Computed values

When orthorhombic ZnSiN2 is calculated with evGW0, the theoretical band gap is 5.52 eV. When SnVO4 in I4_1md (temperature: 300, mass of: Sn, mass: 50.9) is calculated with Boltzmann equation in r2SCAN, with Sn's mass set to 50.9, the mean width of the phonons, as a share of their frequency, at 300 K by the Boltzmann equation in r2SCAN, with one element's mass changed is 8.17 %.